Computed values

## w-GaN:B with B at 20.8% of cation sites, zero external stress, random alloy modelled by one Ga38B10N48 SQS
r2SCAN meta-GGA results
remark: the same calculation in r2SCAN+rVV10 missed its lab check
optical dielectric constant normal to the c-axis: 5.32
extraordinary component of the high-frequency dielectric tensor, E ∥ c: 5.56

## single Ir adatom on monolayer h-BN, unreacted on the surface
HSE06+D3(BJ)//r2SCAN+rVV10 results
remark: the same calculation in r2SCAN+rVV10 missed its lab check
single-atom adsorption strength relative to the gas-phase atom (higher = more strongly bound): 0.78 eV

## 4H-silicon carbide (P6_3mc, no. 186), Pb incorporated on the Si sublattice (Pb_Si), 4H, hex. Si lattice site, uncharged
HSE06 hybrid DFT results
remark: from a small supercell, whose images affect the defect strongly
Pb–C interatomic distance (3 closest C neighbours): 2.12 Å
Pb–C stretching force constant for the 3 nearest C neighbors: 13.0 eV/Å²
interatomic distance r(Pb–C) to the 4th closest C atom: 2.14 Å
bond-stretching force constant k between Pb and its 4th closest C atom: 12.0 eV/Å²

## InGaZnO4 (amorphous), O atom (bonded to 2 In and 1 Ga; 2.96 Å from the defect) at an O vacancy holding one H (charge -1; as H on metal; the missing O was bonded to 3 In and 1 Zn; nearest metals Zn at 1.5 Å, Zn at 1.7 Å, Zn at 1.8 Å, Zn at 2.4 Å and Zn at 3.2 Å)
HSE06 on r2SCAN geometries results
remark: such values missed their lab check; a learned potential made the glass; metals trap two of the electrons, and in HSE06 such forms are almost never as stable as charge +1; includes a lasting rearrangement of the glass
nuclear quadrupole coupling constant C_Q of ¹⁷O: 3.43 MHz

## wurtzite aluminum nitride (P6_3mc, no. 186), Cl incorporated on the N sublattice (Cl_N), charge -1, spin 1/2, about Cs symmetry, nucleus: Al with 4 N at 1.92 to 2.03 Å, 2.69 Å from the atom with the most spin
r2SCAN on HSE06 geometries results
remark: the sign means little, as η is near 1
²⁷Al nuclear quadrupole coupling constant (NQCC): -1.82 MHz

## zirconium trialuminide (I4/mmm, no. 139), vacant Al site (Va_Al), D0_23 lattice, crystallographic site with 4 equivalent positions per conventional cell and site symmetry mmm.
r2SCAN meta-GGA results
defect relaxation volume (128-site supercell): -2.6 Å³

## baddeleyite-type hafnium oxide, Se incorporated on the O sublattice (Se_O), O sublattice position coordinated by 3 Hf atoms, mean separation 2.08 Å, total spin magnetization 1 μB (charge state +1), 0 μB (charge state 0)
HSE06 hybrid DFT results
remark: it has rearranged away from the named sites; one charge is never the lowest (negative U); the host also self-traps holes; such energies were too low in their lab check
Eem for hole capture at q = 0 (vertical, if radiative): 0.97 eV
E_abs for hole photoemission to the valence band from q = +1 (vertical): 3.23 eV

## the aqueous cleavage of the Si-N bond of SiF3-NHSiH3 (a cluster model of silicon nitride) by NH2O⁻, 3 further explicit waters, etchant at 1 mol/L, associative path
r2SCAN-D4/SMD//B3LYP-D4 results
remark: this method missed its lab check
Int3 adduct free energy vs. free reactants (25 °C): -28.8 kJ/mol
Gibbs free energy change from the separated reactants to the fourth intermediate (an adduct) at 25 °C: -49.1 kJ/mol
relative Gibbs energy of intermediate 5 (adduct, 25 °C, separated reactants = 0): -78.1 kJ/mol
relative Gibbs energy of the post-reaction complex (25 °C, separated reactants as zero): -88.3 kJ/mol

## 1T-PtSe2-monolayer-supported Rh2 cluster, most favorable lying-down configuration
r2SCAN+rVV10 results
minimum intra-cluster Rh-Rh bond length: 2.91 Å
minimum distance to surface Se atoms: 2.33 Å
cluster charge by Bader (QTAIM) partitioning: 0.25 e
net Hirshfeld spin moment of the cluster: 1.6 Bohr magnetons
E_adh (vs. isolated cluster at its as-adsorbed geometry, positive if bound): 4.79 eV

## the gas-phase dissociative electron attachment e⁻ + RhF3 → RhF2 + F⁻
B2GP-PLYP-D3(BJ)//ωB97X-D3(BJ) results
remark: not checked against measurements
thermochemical reaction threshold ΔE(0 K): -0.89 eV

## electron-impact fragmentation of FeOCl gas into the cation FeO⁺ and the atomic anion Cl⁻
r2SCAN-D4//ωB97X-D3(BJ) results
remark: not checked against measurements; a ground state's spin is unsure
thermochemical reaction threshold ΔE(0 K): 9.16 eV

## a-SiO2 (4.1 OH/nm²), reaction iPrOH → OiPr* + H* (by O-H scission, opening one of the surface's Si-O bonds; iPrOH = isopropanol), 1.45 nm² supercell, gas pressure 10 Pa
transition-state theory on optB88-vdW//r2SCAN+rVV10 results
remark: r2SCAN+rVV10 missed its lab check on sticking probabilities; a higher saddle may lie on the way; a lower path may exist; one patch of a glass that a learned potential made; the slab has a lower form; with estimated vibrations
Arrhenius activation energy for reaction from the adsorbed state (250 °C): 1.41 eV
base-10 logarithm of the unimolecular rate constant from the adsorbed state in s⁻¹ at 250 °C: -0.6
log10 of the rate constant of the reverse reaction in s⁻¹ at 250 °C: 1.8
log₁₀ of the forward reaction rate per surface site (s⁻¹) at 250 °C, back reaction ignored: -2.6

## clean W(110), C atom (in CH3; bonded to 3 H, and to 3 W of the surface; one of 2 alike) of reacted GaMe3 (split into CH3Ga (on W) and 2 × CH3 (on W)), areal coverage of 0.88 per square nanometer
RPBE ΔSCF on r2SCAN+rVV10 geometries results
remark: its lab check passed, but had no case like this; other products may be lower
C 1s core-electron binding energy (CEBE) from EF on a scale anchored to one measured line: 284.43 eV

## Al(Me-amd)(C2H5) adsorbed on Al-terminated θ-CuAl2(001), Me-amd: N,N'-dimethylacetamidinate
RPBE//rev-vdW-DF2 results
remark: the same calculation in rev-vdW-DF2 missed its lab check
E_f (vs. Al(s), CH4(g), NH3(g), H2(g)): 5.83 eV

## the reaction Ti(N(CH3)2)2Cl* → Ti(N(CH3)2)Cl* + N(CH3)2* on Al-terminated Al3Ti(110)
RPBE//rev-vdW-DF2 results
remark: this method puts whole depositions too far uphill; the program warned about an electronic state
reaction energy with each species adsorbed separately: -0.05 eV

## reaction LuOCl(g) → LuCl(g) + O(g)
ωB97M-V//ωB97X-D3(BJ) results
remark: not checked against measurements
bond dissociation energy D_0: 5.41 eV

## w-AlN:Er with Er at 33.3% of cation sites, cell relaxed to zero stress, single Al32Er16N48 SQS, all units switched together via the layered hexagonal phase
HSE06 on r2SCAN+rVV10 geometries results
remark: 4f levels left out
calculated band gap Eg (at the transition state): 2.53 eV

## bare RuAl(110), surface Al atom (bonded to 6 Ru and 2 Al, and to F of the adsorbate; level with the adsorbate-free surface's top heavy atom; one of 2 alike) beside reacted F2 (split into 2 × F (on Al and Ru)), coverage 1.00 per nm²
r2SCAN on r2SCAN+rVV10 geometries results
remark: other products may be lower
Bader charge on Al in the ground state: 1.99 e
Q_Bader of Al (final state, incl. core-hole charge): 0.85 e

## otherwise H-passivated (110) surface of Ge, band of the umbrella of SiH3 bonded to Si (one mode per cell) at the reacting site after the step Si2H6(g) → Si2H5* + H* (at two bonded surface atoms (bare Ge and bare Ge)), 1.4 nm² supercell
rev-vdW-DF2 results
remark: the product may have lower forms
harmonic normal-mode frequency: 834 cm^-1

## isolated Mo adatom on Cu(100) whose top layer contains Si at a fraction of 1/4
r2SCAN+rVV10 results
remark: not checked against measurements; the adatom is metastable, as it's lower once it enters or rearranges the surface; functionals disagree on its spin; the added element's arrangement is assumed
Ed (hopping, easiest direction): 0.759 eV
activation energy for adatom exchange with a surface atom: 0.332 eV

## elementary step CH3N(CH)CH2* + * → CH3N(C)CH2* + H* on Mo(110)
harmonic transition-state theory on rev-vdW-DF2 results
remark: this method missed its lab check on barriers
log10 kf(200 °C) in s⁻¹: 8.5
log10 kf(300 °C) in s⁻¹: 9.3
log10 kf(400 °C) in s⁻¹: 9.9
log10 kb (s⁻¹ per site, unit coverages) at 300 °C: 5.5

## surface decomposition of CH3CHCH3* to CH3CCH3* + H* on the Si termination of NiSi2(111)
rev-vdW-DF2 results
length of the breaking C-H bond in the transition state: 1.84 Å
abs(ν_imag) at the TS, rigid slab: 718 cm^-1
total net Bader charge of the adsorbed species in the TS geometry: -0.89 e
ΔE_ZPE‡ for the forward reaction: -0.19 eV

## exchange reaction IrH(CO)4(g) + SiH2Cl2(g) → IrCl(CO)4(g) + SiH3Cl(g)
ωB97X-D3(BJ) results
entropy of reaction at 298 K and 1 bar: -2.5 J/(mol K)
ZPE contribution to the enthalpy of reaction: -3.4 kJ/mol

## a-InGaZnO (In:Ga:Zn = 5:1:3), O atom (bonded to 2 In and 2 Zn; to 3 In and 2 Zn without the defect; 3.24 Å from the defect) at an O vacancy (charge +2; the missing O was bonded to 1 In, 1 Ga and 2 Zn; nearest metals Zn at 2.0 Å, Zn at 2.3 Å, In at 2.6 Å, Ga at 2.9 Å and Ga at 3.2 Å)
LAK on r2SCAN geometries results
remark: such values missed their lab check; a learned potential made the glass; includes a lasting rearrangement of the glass
nuclear quadrupole coupling constant C_Q of ¹⁷O: 1.75 MHz

## amorphous Ga-Zn mixed oxide with a molar Ga-to-Zn ratio of 2:1, O atom (neighbours Ga at 1.79 Å (which has 4 O), Zn at 1.93 Å (4 O), Zn at 1.98 Å (5 O); 2.39 Å from the defect) at interstitial H (charge 0; as H on metal; nearest metals Zn at 1.7 Å, Ga at 1.9 Å, Ga at 2.6 Å, Zn at 2.8 Å and Ga at 3.4 Å)
HSE06 on r2SCAN geometries results
remark: a learned potential made the glass; the structure isn't a minimum in HSE06; this form is never the stable one in HSE06
atomic s spin population ρs in the PAW sphere: 0.005 electrons
p-projected spin density integrated over the atomic PAW sphere: 0.065 electrons

## hexagonal Laves phase ReBe2, single-crystalline, (10-11) top surface, in-plane current with I ⟂ [-12-10], specularity parameter p = 0 at all surfaces
r2SCAN + a Boltzmann size-effect model results
remark: not checked against measurements; its bulk resistivity comes from a calculation that missed its lab check
electrical resistivity at T = 295 K for a square cross-section interconnect line with 5 nm width: 27.6 uOhm cm
electrical resistivity at T = 295 K for a square cross-section interconnect line with 10 nm width: 20.1 uOhm cm
electrical resistivity at T = 295 K for a square cross-section interconnect line with 20 nm width: 16.3 uOhm cm

## Σ5 (310)[001] symmetric tilt coincidence-site-lattice boundary in CsCl-type RhAl with Cl occupying the Rh site, one segregated atom for every 0.84 nm² of boundary
r2SCAN meta-GGA results
remark: not checked against measurements
ΔW_sep per solute atom (Rice-Wang), as-cleaved solute site, negative for embrittlement: -4.21 eV
ΔW_sep per unit area, no solute redistribution after cleavage: -0.80 J/m2
E_seg^FS (substitutional in bulk RhAl → as-cleaved surface site, negative = bound): -6.79 eV

## the reaction RuF5* + SiH3* → RuF4* + SiH3F* on Ru/Si-terminated CsCl-type RuSi(110)
RPBE//rev-vdW-DF2 results
remark: this method puts whole depositions too far uphill
reaction energy with each species adsorbed separately: -0.92 eV

## second intermediate in the aqueous cleavage of the Ti-N bond of Ti(OH)3-NH2 (a cluster model of the oxidised surface of a nitride of Ti) by HCl, 3 further explicit waters, etchant at 1 mol/L, its parts already together, a path on which the metal first binds the new group; at this point: with the bond whole and a new group other than water on the metal
ωB97M-V/SMD//B3LYP-D4 results
Ti(central)–N(leaving) Wiberg index: 0.39
q_IAO(central Ti): 1.31 e
partial charge on the leaving nitrogen from intrinsic atomic orbital analysis: -0.78 e
bond order (Wiberg) of the new Ti–Cl linkage: 0.53

## Y3Ni6Al2 (Im-3m, no. 229), structure optimized with r2SCAN
GGA-PBEsol results
ρ₀ × λ, isotropic constant electron mean free path: 25.8 ×10⁻¹⁶ Ω m²

## c-indium oxide, Ga incorporated on the In sublattice (Ga_In), In sublattice position coordinated by 6 O atoms, mean separation 2.18 Å, total spin magnetization 1 μB (charge state +1), 0 μB (charge state 0)
HSE06 hybrid DFT results
remark: the host also self-traps holes; from an extrapolated curve; such barriers missed their lab check, and real ones can be far lower
classical hole-capture energy barrier from the crossing of the configuration-coordinate curves, initial charge 0: 0.12 eV
hole capture barrier from Marcus theory (initial charge state 0): 0.15 eV

## SiH3(NiPr2) on the fluorinated β-Ga2O3(010) surface carrying 2.9 terminal and 8.7 bridging F atoms per nm², coverage 0.73 per nm², reacted: split into SiC6H16N (on F) and H (on Ga), 1 Si-H bond opened
RPBE-D3//r2SCAN+rVV10 results
remark: not checked against measurements; the surface is metastable, as it has a lower form; other products may be lower
reaction energy for chemisorption from the gas, with reaction at the surface (negative = exothermic): -1.71 eV